DFT results

LAK on r2SCAN geometries predicts that a Ga atom (bonded to 4 O at 1.82 to 1.89 Å) (the lower in coupling of 2 such) in amorphous Ga-Zn mixed oxide with a molar Ga-to-Zn ratio of 5:1 (quenched, defect-free, sample ID 7) (remark: such values missed their lab check; a learned potential made the glass) has a quadrupole coupling C_Q of ⁷¹Ga of 7.8 MHz.

r2SCAN meta-GGA predicts that a Ga atom (bonded to 4 O; 1.55 Å from the defect) at an O vacancy (charge +2; the missing O was bonded to 3 Ga; nearest metals Ga at 1.6 Å, Ga at 2.0 Å, Ga at 2.1 Å, Ga at 3.6 Å and Ga at 3.6 Å) in amorphous Ga2O3 (remark: such values missed their lab check; a learned potential made the glass; includes a lasting rearrangement of the glass) has a quadrupole coupling C_Q of ⁷¹Ga of -18.7 MHz and a field-gradient asymmetry η of 0.56.